DFT results

Sc3Sb2S (P-3m1, no. 164) was studied in r2SCAN meta-GGA, where its shear modulus μ equals 48 GPa and its Young's modulus equals 120 GPa.
Within r2SCAN meta-GGA, Bi3Cd5O12 (R-3, no. 148) is found to have a shear modulus μ of 35 GPa and a Young's modulus of 96 GPa.
BaSr4O5 (C2/m) was studied in r2SCAN meta-GGA, where its shear modulus μ equals 53 GPa and its Young's modulus equals 132 GPa.
ZrCuGa (P63/mmc, no. 194) was studied in r2SCAN meta-GGA, where its shear modulus μ equals 74 GPa and its Young's modulus equals 187 GPa.
Within r2SCAN meta-GGA, Lu7Y8CoO16(O2)8 (Cm, no. 8) is found to have a shear modulus μ of 64 GPa and a Young's modulus of 171 GPa.
Within r2SCAN meta-GGA, Mg6CdIn (P-6m2, no. 187) is found to have a shear modulus μ of 21 GPa and a Young's modulus of 54 GPa.
Within r2SCAN meta-GGA, PrAg2Zn3 (P6/mmm) is found to have a shear modulus μ of 39 GPa and a Young's modulus of 102 GPa.
Within r2SCAN meta-GGA, Fe4AlSi3 (P4/mmm, no. 123) is found to have a shear modulus μ of 166 GPa and a Young's modulus of 410 GPa.
Within r²SCAN+rVV10, ZnZr6N4 (Cmcm, no. 63) is found to have a shear modulus μ of 112 GPa and a Young's modulus of 282 GPa.
Within r2SCAN meta-GGA, Sc6Rh7Ga16 (Fm-3m, no. 225) is found to have a shear modulus μ of 45 GPa and a Young's modulus of 121 GPa.
Ba2Cu2HfSe5 (C2/m, no. 12) was studied in r²SCAN+rVV10, where its shear modulus μ equals 29 GPa and its Young's modulus equals 73 GPa.
Hg2Sn3Se8 (C2/m, no. 12) was studied in r²SCAN+rVV10, where its shear modulus μ equals 15 GPa and its Young's modulus equals 40 GPa.
Within r2SCAN meta-GGA, BaTi6O13 (P-1, no. 2) is found to have a shear modulus μ of 57 GPa and a Young's modulus of 149 GPa.
Within r²SCAN+U, PbNi2F6 (P-31m, no. 162) is found to have a shear modulus μ of 27 GPa and a Young's modulus of 73 GPa.
Within r2SCAN meta-GGA, Hf2Co2Ga (Immm) is found to have a shear modulus μ of 62 GPa and a Young's modulus of 165 GPa.
Within r²SCAN+rVV10, Pb2AuI7 (P-1, no. 2) is found to have a shear modulus μ of 9 GPa and a Young's modulus of 23 GPa.
Mg3NiO4 (I4/mmm) was studied in r²SCAN+U, where its shear modulus μ equals 128 GPa and its Young's modulus equals 310 GPa.
ScMg2Pt (Fm-3m) was studied in r2SCAN meta-GGA, where its shear modulus μ equals 37 GPa and its Young's modulus equals 97 GPa.
Sc35NbSb18P18 (P3m1, no. 156) was studied in r2SCAN meta-GGA, where its shear modulus μ equals 52 GPa and its Young's modulus equals 129 GPa.
Gd5Pt2Sb (I4/mcm, no. 140) was studied in r2SCAN meta-GGA, where its shear modulus μ equals 20 GPa and its Young's modulus equals 55 GPa.
Within r2SCAN meta-GGA, YPd (Cmcm, no. 63) is found to have a shear modulus μ of 28 GPa and a Young's modulus of 77 GPa.
Sc4Se3S (P-3m1) was studied in r2SCAN meta-GGA, where its shear modulus μ equals 55 GPa and its Young's modulus equals 138 GPa.
Within r2SCAN meta-GGA, Mg5Au4Ge (P4/mmm, no. 123) is found to have a shear modulus μ of 26 GPa and a Young's modulus of 71 GPa.
Hf3TaGa2 (Fmm2, no. 42) was studied in r2SCAN meta-GGA, where its shear modulus μ equals 89 GPa and its Young's modulus equals 221 GPa.
LaAg (Pnma) was studied in r2SCAN meta-GGA, where its shear modulus μ equals 15 GPa and its Young's modulus equals 41 GPa.
γ-BaAlF5 (P21) was studied in r2SCAN meta-GGA, where its shear modulus μ equals 25 GPa and its Young's modulus equals 65 GPa.
RbCa2Ta3O10 (P4/mmm) was studied in r2SCAN meta-GGA, where its shear modulus μ equals 36 GPa and its Young's modulus equals 96 GPa.
ScAg2Sn (P4/mmm, no. 123) was studied in r2SCAN meta-GGA, where its shear modulus μ equals 35 GPa and its Young's modulus equals 93 GPa.
Within r2SCAN meta-GGA, CuGe53 (F-43m, no. 216) is found to have a shear modulus μ of 47 GPa and a Young's modulus of 115 GPa.
Tb2SiO5 (P21/c) was studied in r2SCAN meta-GGA, where its shear modulus μ equals 62 GPa and its Young's modulus equals 164 GPa.
Within r2SCAN meta-GGA, CaV3O5 (Cmcm) is found to have a shear modulus μ of 87 GPa and a Young's modulus of 225 GPa.
Within r²SCAN+rVV10, Sc2AlSi2 (P4/mbm) is found to have a shear modulus μ of 82 GPa and a Young's modulus of 197 GPa.